Simulation summary

PET-MAD-S 1.6+D3(BJ) (machine-learned potential) gives MgZn3Po4 [P-43m] an isotropic shear modulus μ (Hill approximation) of 14.30 GPa, a Hill Young's modulus E_H of 38.31 GPa, a C11 of 52.05 GPa, a C12 of 33.53 GPa, a C44 of 19.15 GPa and a Voigt-Reuss-Hill Poisson ratio ν_VRH of 0.339.